DFT results

Compound & Symmetry & Theory & Lowest optical phonon at the zone centre (negative if imaginary) [cm⁻¹] \\
\hline
Zn$_{3}$Cd$_{2}$S$_{4}$Se & I$\bar{4}$m2 & MACE-MPA-0+D3(BJ) (machine-learned potential) & 26.22 \\
ordered NiAl$_{0.5}$Ga$_{0.5}$ & P4/mmm & HSE06 & 110.4 \\